DFT results

[r²SCAN] Ba2La3Al2O9 [I4/mmm]: volume = 14.2 A^3/atom
[HSE] Ca3Y2Te6 [C2/m, No. 12]: calculated bandgap = 1.70 eV
[r²SCAN] V5Mn4Fe2 [I4/mmm], (114) surface: electron work function = 4.03 eV
[r²SCAN] orthorhombic ZnGeN2 [Pna2_1, No. 33]: calculated density = 6.05 g cm⁻³, ΔE vs. competing phases = -231 meV per atom, cohesive energy E_c = 4.04 eV atom⁻¹
[r²SCAN] CuBe2AlS4 [Pmn21]: calculated density = 3.00 g cm⁻³, ΔE vs. competing phases = 27 meV per atom, cohesive energy E_c = 4.43 eV atom⁻¹
[HSE] Ni3Ga2Ge3O12 [C2/m, No. 12]: E_form = -1.67 eV atom⁻¹
[r²SCAN] Tm2YSiO5N [Cc, No. 9] (remark: 4f moments left out): net spin moment = 0.00 μB per atom
[r²SCAN+rVV10] Zr5TiO12 [Pc, No. 7]: net spin moment = 0.00 μB per atom
[r²SCAN] BaAl2O4 [R-3m, No. 166]: calculated density = 3.95 g cm⁻³, ΔE vs. competing phases = 87 meV per atom, cohesive energy E_c = 6.18 eV atom⁻¹; vs experiment: BaAl2O4 (P63): density = 3.99 g/cm³
[r²SCAN+rVV10] Ta4Mo3Te14 [P-62c, No. 190]: net spin moment = 0.00 μB per atom
[r²SCAN+U] MgV3O6 [P1, No. 1]: net spin moment = 0.50 μB per atom
[r²SCAN] FeIrO4 [Cmmm, No. 65]: volume = 10.5 A^3/atom